DFT results

When HfAl3C2N2 (C2/m) is calculated with PBEsol, the density of states N(E) averaged over approximately E<sub>F</sub> ± 0.2 eV is 0.271 states/eV per atom.